Calculated properties

formula  space group  system  method  electron affinity [eV]
geikielite (MgTiO3)  R-3  (0001) surface, 4.6 Å film  DFT-LDA  1.80